Computed values

* chalcopyrite CuInTe₂, gap: own, wavelength: 248, period: 100, width: 30, height: 150: r²SCAN+rVV10, with independent particles real part of the film's complex refractive index at 248 nm 2.26, imaginary part of the film's refractive index at 248 nm 2.35
* Ba₂CuIrO₆ [#87], gap: own, wavelength: 248, period: 100, width: 30, height: 150: r²SCAN, with independent particles real part of the film's complex refractive index at 248 nm 2.04, imaginary part of the film's refractive index at 248 nm 1.01
* SrPd2As2 [I4/mmm], gap: HSE06, wavelength: 248, period: 100, width: 30, height: 150: PBEsol, with independent particles real part of the film's complex refractive index at 248 nm 2.15, imaginary part of the film's refractive index at 248 nm 1.57
* TiCu [#129], gap: HSE06, wavelength: 248, period: 100, width: 30, height: 150: PBEsol, with independent particles real part of the film's complex refractive index at 248 nm 1.19, imaginary part of the film's refractive index at 248 nm 2.45